{"formula": "SiH3Cl* → SiH3* + Cl* on Co/Si-terminated CoSi(100) with 1.9 EtCp/nm² preadsorbed", "case": "cell cross-section 1.56 nm^2", "xc": "rev-vdW-DF2", "Si-Cl distance in the transition state (breaking bond) [Å]": 2.93, "magnitude of the transition state's imaginary frequency (rigid slab) [cm-1]": 77, "net Bader charge on the adsorbate in the transition state [e]": -0.43, "zero-point correction to the forward barrier [eV]": -0.01}